DFT results

Task: estimate the HSE06 hybrid DFT result for an arsenic–boron defect pair (As_{Si}–B_{Si}) in quartz (SiO₂) in P3₂21 (charge -1, spin 1/2, about C1 symmetry, nucleus: O with 1 Si at 1.61 Å and 1 As at 1.75 Å, 1.75 Å from the atom with the most spin) (remark: this charge is never the stable one).
Answer: smallest-magnitude principal value of the ¹⁷O hyperfine tensor -16.8 MHz, ¹⁷O HFC principal value Aii (second largest in magnitude) -17.0 MHz, ¹⁷O HFC principal value Aii (greatest in magnitude) -38.6 MHz and core correction A1c to the ¹⁷O Fermi-contact hyperfine coupling 5.03 MHz

Q: What does HSE06 hybrid DFT give for ruthenium substituting for hafnium in monoclinic HfO₂ (charge +1, spin 3/2, about C1 symmetry, nucleus: O with 1 Ru at 1.87 Å and 2 Hf at 2.13 to 2.20 Å, 1.87 Å from the atom with the most spin)?
A: The smallest-magnitude principal value of the ¹⁷O hyperfine tensor is 7.48 MHz, the ¹⁷O HFC principal value Aii (second largest in magnitude) is -9.46 MHz, the ¹⁷O HFC principal value Aii (greatest in magnitude) is -16.2 MHz and the core correction A1c to the ¹⁷O Fermi-contact hyperfine coupling is 9.16 MHz.

Q: What does HSE06 hybrid DFT give for Cr on Ga's site in InGaZnO4 in P2/m (Ga and Zn ordered in rows, charge +2, spin 1/2, about Cs symmetry, nucleus: O with 1 Cr at 1.63 Å and 2 Zn at 2.16 Å, 1.63 Å from the atom with the most spin)?
A: The smallest-magnitude principal value of the ¹⁷O hyperfine tensor is -1.92 MHz, the ¹⁷O HFC principal value Aii (second largest in magnitude) is 3.97 MHz, the ¹⁷O HFC principal value Aii (greatest in magnitude) is 21.8 MHz and the core correction A1c to the ¹⁷O Fermi-contact hyperfine coupling is -16.1 MHz.

Q: What does HSE06 hybrid DFT give for Ge on Al's site next to interstitial H in alpha-Al2O3 in R-3c (charge -1, spin 1/2, about C3 symmetry, nucleus: O with 4 Al at 1.84 to 1.99 Å, 5.09 Å from the atom with the most spin, mean of 3 alike)?
A: The smallest-magnitude principal value of the ¹⁷O hyperfine tensor is -2.73 MHz, the ¹⁷O HFC principal value Aii (second largest in magnitude) is -2.74 MHz, the ¹⁷O HFC principal value Aii (greatest in magnitude) is -4.38 MHz and the core correction A1c to the ¹⁷O Fermi-contact hyperfine coupling is 0.33 MHz.

Q: What does HSE06 hybrid DFT give for a vacancy–vacancy defect pair (v_{Hf}–v_{O}) in HfZrO₄ in Pc (polar orthorhombic phase, Hf and Zr in alternate (001) planes, charge -1, spin 1/2, on the O site with 2 Hf and 1 Zr at a mean 2.11 Å, about C1 symmetry, nucleus: O with 2 Zr at 2.10 Å, 1 O at 2.22 Å and 1 Hf at 2.70 Å, with the most spin) (remark: this charge is never the stable one)?
A: The smallest-magnitude principal value of the ¹⁷O hyperfine tensor is 63.3 MHz, the ¹⁷O HFC principal value Aii (second largest in magnitude) is 64.7 MHz, the ¹⁷O HFC principal value Aii (greatest in magnitude) is -257 MHz and the core correction A1c to the ¹⁷O Fermi-contact hyperfine coupling is 92.8 MHz.

Q: What does HSE06 hybrid DFT give for a zinc vacancy defect in ZnO (charge 0, spin 1, about Cs symmetry, nucleus: O with 3 Zn at 2.00 to 2.01 Å, with the most spin, mean of 2 alike)?
A: The smallest-magnitude principal value of the ¹⁷O hyperfine tensor is 34.8 MHz, the ¹⁷O HFC principal value Aii (second largest in magnitude) is 34.9 MHz, the ¹⁷O HFC principal value Aii (greatest in magnitude) is -152 MHz and the core correction A1c to the ¹⁷O Fermi-contact hyperfine coupling is 53.6 MHz.

Task: estimate the HSE06 hybrid DFT result for As on O's site in monoclinic ZrO2 in P21/c (charge 0, spin 1/2, on the O site with 3 Zr at a mean 2.09 Å, about C1 symmetry, nucleus: O with 4 Zr at 2.18 to 2.27 Å, 2.81 Å from the atom with the most spin) (remark: this charge is never the stable one).
Answer: smallest-magnitude principal value of the ¹⁷O hyperfine tensor -30.8 MHz, ¹⁷O HFC principal value Aii (second largest in magnitude) -30.8 MHz, ¹⁷O HFC principal value Aii (greatest in magnitude) -60.5 MHz and core correction A1c to the ¹⁷O Fermi-contact hyperfine coupling 7.92 MHz